Computed values

r2SCAN+rVV10 run on BiCl2Zr [P-1] finished: effective mass of electrons = 0.72 m0
r2SCAN+rVV10 run on C7H9Br4NTi [Aea2] finished: effective mass of electrons = 28.00 m0